DFT-PBE predicts that rhombohedral barium metagermanate (R32) (at the lattice parameters of PbGeO<sub>3</sub>) has an average nearest-neighbour interatomic distance of 2.047 Å and a mean distance d<sub>avg</sub> of the 3 nearest atoms from the Ba site of 2.367 Å.
DFT-PBE predicts that cubic CsW<sub>2</sub>O<sub>6</sub> (Fd-3m) ((001) biaxial strain, ε<sub>∥</sub> = +3%, ε<sub>⊥</sub> = 0) has an average nearest-neighbour interatomic distance of 2.121 Å, a minimum distance from Cs to its nearest neighbors of 3.317 Å and a distance from cesium to the furthest atom in its first coordination sphere of 3.439 Å.
DFT-PBE predicts that an atomically thin sheet of Sn<sub>2</sub>SiGeSe<sub>8</sub> (ε<sub>biax</sub> = +1.2% in plane) has an average nearest-neighbour interatomic distance of 2.579 Å, a separation of the outermost nuclei along the surface normal of 3.104 Å, a minimum distance from Sn to its nearest neighbors of 2.720 Å and a distance from tin to the furthest atom in its first coordination sphere of 2.742 Å.
DFT-PBEsol gives monoclinic SnGeSi<sub>8</sub>C<sub>10</sub> (Pm) (applied [001]–[010] shear of +3.6%) an average nearest-neighbour interatomic distance of 1.896 Å, a minimum distance from C to its nearest neighbors of 1.852 Å and a distance from carbon to the furthest atom in its first coordination sphere of 2.137 Å.
DFT-PBE gives tetragonal barium iron tantalate (P4/mmm) (+2.4% strain along [100], no Poisson relaxation) (remark: not the ground state) an average nearest-neighbour interatomic distance of 2.173 Å, a minimum distance from Ba to its nearest neighbors of 2.805 Å and a distance from barium to the furthest atom in its first coordination sphere of 3.106 Å.
DFT-PBE predicts that monoclinic Al<sub>2</sub>B<sub>3</sub>N<sub>5</sub> (Cm) ((001) biaxial strain, ε<sub>∥</sub> = -4.5%, ε<sub>⊥</sub> = 0) has an average nearest-neighbour interatomic distance of 1.527 Å, a minimum distance from N to its nearest neighbors of 1.445 Å and a distance from nitrogen to the furthest atom in its first coordination sphere of 1.475 Å.
DFT-PBEsol predicts that orthorhombic Rb<sub>2</sub>Ni<sub>3</sub>S<sub>4</sub> (Fmmm) (-2.25% strain along [010], no Poisson relaxation) has an average nearest-neighbour interatomic distance of 2.419 Å, a minimum distance from S to its nearest neighbors of 2.170 Å and a distance from sulfur to the furthest atom in its first coordination sphere of 2.183 Å.
DFT-PBEsol gives monoclinic Si<sub>3</sub>Ge<sub>3</sub>N<sub>8</sub> (Cc) (applied [001]–[010] shear of +3.6%) an average nearest-neighbour interatomic distance of 1.756 Å, a minimum distance from Si to its nearest neighbors of 1.706 Å and a distance from silicon to the furthest atom in its first coordination sphere of 1.774 Å.